Calculated properties

[r2SCAN+rVV10] OH-terminated α-cristobalite SiO₂(101) with 4.9 single Si-OH groups per nm², band of the bend of CH bonded to two C and Hf (the 2nd highest in wavenumber of 6 such; one mode per cell) at the reacting site after the step O-H* + HfCp(NMe2)3 → O-Hf(C5H5)(NMe2)2* + HNMe2, supercell cross-section 1.6 nm² (remark: not checked against measurements; the product may have lower forms): per-cell infrared absorption intensity for light polarized normal to the surface = 0.2 km/mol
[DFT-PBEsol] otherwise H-terminated Si(110), band of the Si-H stretch of SiH bonded to three Si (2 modes per cell) at the reacting site before the step SiH3* → SiH* + H2(g) (at two bonded surface atoms (Si-SiH3 and Si-H)), supercell cross-section 1.3 nm² (remark: not checked against measurements; rough, from few k-points): infrared intensity per cell, sum of the two in-plane polarizations = 170 km/mol